Calculated properties

r2SCAN+rVV10 gives CaO4SrTi (110) [P4/nmm] a surface energy of 1.2 J/m2. r2SCAN+rVV10 gives AsCsTe (211) [I-4] (remark: perhaps lowered by a distortion) a surface energy of 0.2 J/m2. r2SCAN+rVV10 predicts that Bi2Fe3O7 (010) [P21] (remark: may be polar) has a surface energy of 0.8 J/m2. r²SCAN gives As8Ca8LiNa7 (111) [F-43m] (remark: may be polar) a surface energy of 0.6 J/m2. GGA-PBEsol gives MoV (111) [Pm-3m] a surface energy of 3.4 J/m2. r²SCAN predicts that NaPSr (111) [P4/nmm] has a surface energy of 0.6 J/m2. GGA-PBEsol gives MnN4Th2 (001) [I4/mmm] a surface energy of 1.5 J/m2. r²SCAN predicts that the (111) surface of Ca5Al6O14 [Cmc21] has a surface energy of 1.3 J/m2. r²SCAN gives AlF6Li3 (11-1) [C2/m] a surface energy of 0.3 J/m2. r²SCAN gives Be5CaP4 (100) [P21/c] a surface energy of 0.6 J/m2. r2SCAN+rVV10 predicts that C2CrF12Fe3O4 (110) [Cm] (remark: may be polar) has a surface energy of 0.6 J/m2. r²SCAN predicts that ErFe4Si2 (211) [Pnnm] has a surface energy of 2.0 J/m2. r²SCAN gives C3Cr3Nb (01-18) [R3m] a surface energy of 1.8 J/m2. r²SCAN predicts that Co3Cu3Se8 (01-12) [R-3m] (no spin) has a surface energy of 0.6 J/m2. r²SCAN gives Mn4ScTi (20-25) [R3m] a surface energy of 1.9 J/m2. r2SCAN+rVV10 gives cubic Na3SbSe4 (310) [I-43m] a surface energy of 0.5 J/m2.